First-principles data

Crystal, Space group, Theory, mh* (harmonic average over directions) [m₀]
Pb4GeSe5, #79, LDA, 0.356